DFT results

formula & functional & remark & result \\
\hline
R-3m LiCoO2(0001) on P63/mmc LiNbO2(0001) & r²SCAN+rVV10 & - & work of separation 2.64 J/m^2; shortest interatomic distance across the interface 2.10 Å; interface dipole barrier -0.156 eV \\
Im-3m Na(100) on Fd-3m LaPt2(100) & r²SCAN+rVV10 & - & work of separation 1.26 J/m^2; shortest interatomic distance across the interface 2.80 Å; junction contact potential -1.32 eV \\
Si0.875Sn0.125/Si0.21875Ge0.78125 on Ge(001) & HSE06 with spin–orbit coupling & - & computed band gap of Si$_{0.21875}$Ge$_{0.78125}$ 0.813 eV \\
film of Fm$\bar{3}$m CaF$_{2}$(111) on R3m InSe(0001), coincidence cell 2 & r²SCAN+rVV10 & - & work of separation 0.213 J/m^2; shortest interatomic distance across the interface 3.00 Å; interface dipole barrier -0.0655 eV \\
film of Fm$\bar{3}$m RbCl(110) on I$\bar{4}$2d CuGaS$_{2}$(110) & r²SCAN+rVV10 & - & work of separation 0.319 J/m^2; shortest interatomic distance across the interface 2.29 Å; interface dipole barrier -1.88 eV \\
Fm$\bar{3}$m Pt(110) deposited on P$\bar{3}$m1 ThCu$_{2}$P$_{2}$(0001) & r²SCAN+rVV10 with HSE06 band edges & this method failed a lab check: a barrier's change between two metals on one substrate & electron Schottky barrier -0.00839 eV; hole Schottky barrier 0.358 eV \\
film of Fm$\bar{3}$m Pt(110) on F$\bar{4}$3m GaN(110) & r²SCAN+rVV10 & - & shortest interatomic distance across the interface 2.10 Å; interface dipole barrier 0.572 eV \\
CaHfO$_{3}$–NaTaO$_{3}$ heterointerface, coherently strained to (001)-oriented KTaO$_{3}$ & a dielectric-dependent hybrid with spin–orbit coupling & this method failed a lab check: barrier for electrons & CBM of NaTaO$_{3}$ relative to CaHfO$_{3}$ -2.39 eV \\
film of Pm$\bar{3}$m YAg(100) on I4/mcm CuAl$_{2}$(110) & r²SCAN+rVV10 & - & work of separation 2.72 J/m^2; shortest interatomic distance across the interface 2.90 Å; junction contact potential -0.960 eV \\
film of Pnma LaGaO$_{3}$(001) on Fd$\bar{3}$m Si(110) & r²SCAN+rVV10 & - & work of separation 1.92 J/m^2; shortest interatomic distance across the interface 1.75 Å; interface dipole barrier -2.11 eV \\
Pm$\bar{3}$m HoTl(100) deposited on Fm$\bar{3}$m MgO(100) & r²SCAN+rVV10 with HSE06 band edges & this method failed a lab check: a barrier's change between two metals on one substrate; 4f levels left out & electron Schottky barrier 1.47 eV; hole Schottky barrier 5.22 eV \\
Si(111) contacted by YSi & r²SCAN & - & γ$_{int}$ 0.845 J/m^2 \\